Computed values

According to PBE+D3, Cd2SSe [No. 160] (+1.5% (0001) biaxial strain) (remark: without LO-TO splitting) has a top zone-centre optical mode of 255 cm⁻¹.
According to vdW-DF-C09, NiRu3Si8 [Pm-3m] (remark: without LO-TO splitting) has a top zone-centre optical mode of 367 cm⁻¹.
At the PET-OMat-S (machine-learned potential) level, ScAuC2 [No. 129] (remark: without LO-TO splitting) shows a top zone-centre optical mode of 1458 cm⁻¹.
At the DFT-r2SCAN level, NiAl [No. 166] (+1.6% (0001) biaxial strain) (remark: without LO-TO splitting) shows a top zone-centre optical mode of 352 cm⁻¹.